Simulation summary

Calculations on Cd4Te3S (space group P-43m) with SCAN yield an energy relative to the composition-weighted average of CdTe and CdS in their F-43m forms of 27.17 meV/atom.